Formula	Symmetry	System	Theory	Remark	Result
TiZrHf2Si4	Pm, no. 6	+1.5% biaxial strain in the (001) plane	LDA	-	density of states within about 0.2 eV of the Fermi level 0.283 states/eV per atom
MnP-type NiSi	Pnma, no. 62	-	WC	doubtful: the k-mesh, or the interpolation on it, may be too coarse	density of states within about 0.2 eV of the Fermi level 0.264 states/eV per atom
D022 Pd3Nb	I4/mmm, no. 139	-	GGA-PBE	-	density of states within about 0.2 eV of the Fermi level 0.483 states/eV per atom; mean Fermi velocity 4.493 10⁵ m/s
In3AlN2Sb2	Cmm2	-	r²SCAN	-	density of states within about 0.2 eV of the Fermi level 0.246 states/eV per atom
Gd2SeP	R-3m, no. 166	-	GGA-PBE	doubtful	density of states within about 0.2 eV of the Fermi level 0.524 states/eV per atom
CuCo	P4/nmm, no. 129	-	r²SCAN	-	density of states within about 0.2 eV of the Fermi level 0.562 states/eV per atom; mean Fermi velocity 5.039 10⁵ m/s; spin polarisation near the Fermi level -48.27 %; largest spin moment on one atom 1.848 μB
D022-Ga3Ti	I4/mmm, no. 139	-0.8% biaxial strain in the (100) plane	LAK	-	density of states within about 0.2 eV of the Fermi level 0.317 states/eV per atom; mean Fermi velocity 6.202 10⁵ m/s
Mn2Sb2Te5	P-3m1	-	PBE+D3(BJ)	-	density of states within about 0.2 eV of the Fermi level 0.277 states/eV per atom; spin polarisation near the Fermi level 11.57 %; largest spin moment on one atom 4.121 μB